Calculated properties

We ran PET-MAD-S 1.6 (machine-learned potential) on Ni2Pd4Cu3Sn3 (P3m1, no. 156) (at 2 GPa) and found that its atomic volume is 15 Å^3/atom.
We ran DFT (PBEsol) on CuHg2AlTe4 (Pmn21, no. 31) (-3% uniaxial strain along [100]) and found that its optical absorption threshold at 10 per micron is 1.665 eV, its optical reflectivity at a wavelength of 589 nm is 40.35 %, its refractive index at a wavelength of 589 nm is 4.028, its k at 589 nm is 1.316, its refractive index at a wavelength of 193 nm is 1.317 and its k at 193 nm is 2.124.